When Pa2CH2 (P-3m1) is calculated with DFT-r2SCAN, the Pa-6d N(E$_{F}$) per eV per Pa atom is 0.29, the Pa-5f N(E$_{F}$) per eV per Pa atom is 0.87, the C-2p N(E$_{F}$) per eV per C atom is 0.10 and the H-1s N(E$_{F}$) per eV per H atom is 0.009.